First-principles data

According to r²SCAN+D3(BJ)-ATM, rhombohedral KReCl6 (R-3) has a ΔHf of -1.25 eV per atom.